{"compound": "zinc-blende GaP", "space_group": "F-43m", "system": "Ga on P's site, net spin 2 μB at charge 0 and 1 μB at charge -1", "method": "DFT (r2SCAN)", "remark": "the spin is unsure; this method missed its lab check", "(0/-) charge transition level above the VBM [eV]": 0.61, "(0/-) charge transition level below the CBM [eV]": 1.24}
{"compound": "monoclinic HfO₂", "space_group": "P2₁/c", "system": "oxygen monovacancy paired with oxygen-site carbon, O sites: CN = 3 to Hf, d_avg = 2.08 Å, and CN = 3 to Hf, d_avg = 2.08 Å, M = 1 μB (q = +3), 0 μB (q = +2), metastable at q = +2", "method": "HISS", "remark": "it has rearranged away from the named sites; one charge is never the lowest (negative U); this method missed its lab check", "(3+/2+) charge transition level above the VBM [eV]": 3.58, "(3+/2+) charge transition level below the CBM [eV]": 3.00}